DFT results

We ran AM05 on an Al-for-Ge substitution (next to 4 Ge and 4 Hf) in hafnium silver germanide (HfAgGe<sub>2</sub>) (space group P4/nmm) (on 1 of 16 sublattice sites) and found that its density of states N(E) averaged over approximately E<sub>F</sub> ± 0.4 eV is 0.416 states/eV per atom.